Simulation summary

| Compound | Symmetry | Case | Method | Result |
|---|---|---|---|---|
| monoclinic aluminum niobate | - | - | DFT (r2SCAN) | crystallographic density D$_x$ 4.33 g/cc; energy relative to competing phases -27 meV/atom; atomization energy per atom 6.66 eV per atom |
| lanthanum monoiodide | R$\bar{3}$m, #166 | - | DFT (r2SCAN) | crystallographic density D$_x$ 5.15 g/cc; atomization energy per atom 3.78 eV per atom; D(E$_F$) 0.26 per eV per atom |
| MnNiP | P4/nmm, #129 | - | r²SCAN+rVV10 | crystallographic density D$_x$ 6.64 g/cc; atomization energy per atom 4.61 eV per atom; D(E$_F$) 0.445 per eV per atom |
| LaCuSb$_2$ | P4/nmm, #129 | - | DFT (PBE) | crystallographic density D$_x$ 7.35 g/cc; energy relative to competing phases -17 meV/atom; atomization energy per atom 4.02 eV per atom; D(E$_F$) 0.367 per eV per atom |
| ScMg$_3$ | Pm$\bar{3}$m, #221 | - | DFT (PBEsol) | crystallographic density D$_x$ 2.18 g/cc; D(E$_F$) 0.93 per eV per atom |
| barium rhodate | Imma, #74 | spin polarization neglected | DFT (r2SCAN) | crystallographic density D$_x$ 7.40 g/cc; atomization energy per atom 4.95 eV per atom; D(E$_F$) 1.118 per eV per atom |
| Ba$_2$BiNpO$_6$ | C2/m, #12 | - | DFT (r2SCAN) | crystallographic density D$_x$ 7.96 g/cc; energy relative to competing phases 28 meV/atom; atomization energy per atom 5.57 eV per atom |
| aluminum arsenite | P$\bar{3}$1c, #163 | - | r²SCAN+D4 | crystallographic density D$_x$ 4.02 g/cc; energy relative to competing phases 2 meV/atom |
| CoV2O6 | C2 | - | DFT (r2SCAN) | crystallographic density D$_x$ 2.17 g/cc; energy relative to competing phases 51 meV/atom; atomization energy per atom 5.65 eV per atom |
| Cr$_3$Co$_4$N$_2$ | P6$_3$/mmc, #194 | - | DFT (PBE) | crystallographic density D$_x$ 7.90 g/cc; energy relative to competing phases 44 meV/atom; atomization energy per atom 4.98 eV per atom; D(E$_F$) 0.91 per eV per atom |
| Fe$_8$Ir$_3$Al | Imm2, #44 | - | DFT (r2SCAN) | crystallographic density D$_x$ 11.42 g/cc; atomization energy per atom 5.44 eV per atom; D(E$_F$) 0.415 per eV per atom |
| RbAgZn$_2$Se$_3$ | P4$_2$/mmc, #131 | - | DFT (r2SCAN) | crystallographic density D$_x$ 5.00 g/cc; energy relative to competing phases 100 meV/atom; atomization energy per atom 2.78 eV per atom |